Calculated properties

Crystal; Symmetry; System; Method; Remark; ΔE_sub [eV]
Sr4AuN2I; R-3m; point defect Se_I, substituted fraction x = 1/4; PET-OMat-S (machine-learned potential); -; 0.63
Ru3Ni; P-6m2; Cu substituting for Ni, 1 in 9; r2SCAN; -; 0.14
M-type LuTaO4; -; point defect Te_Ta, substituted fraction x = 1/4; HSE06; doubtful; 8.38
uranium rhenium boride UReB4; Cmmm; point defect Hf_U, substituted fraction x = 1/4; r2SCAN; -; -0.07